{"compound": "HfOsGe", "space_group": "P6̄2m, #189", "method": "r2SCAN meta-GGA", "remark": "not checked against measurements; the lattice has imaginary phonons at 295 K in one or more functionals", "ballistic conductance per unit area across the (0001) plane [×10¹⁵ S/m²]": 0.754, "ballistic conductance per unit area across the (101̄0) plane [×10¹⁵ S/m²]": 0.234, "ballistic conductance per unit area across the (112̄0) plane [×10¹⁵ S/m²]": 0.233, "ballistic conductance per unit area across the (101̄1) plane [×10¹⁵ S/m²]": 0.657, "ballistic conductance per area, mean over all planes [×10¹⁵ S/m²]": 0.468}